La₃Ag₂NiGa₂Sn in Imm2, #44 by LDA -> D(E) averaged from about 0.4 eV below to about 0.4 eV above EF 0.691 states/eV per atom